Calculated properties

N on O's site near the interface of amorphous HfO2 on amorphous InGaZn4O7, 1.7 Å into the amorphous HfO2 from interface 2, at a site bonded to 3 Hf
functional: HISS
remark: one site in one model; shallow levels aren't counted; includes a wider rearrangement of the stack; a more oxidized form may be more stable
stable charge state at the VBM of amorphous InGaZn4O7: 5 e
stable charge q with the Fermi energy at the amorphous InGaZn4O7 conduction-band edge: -1 e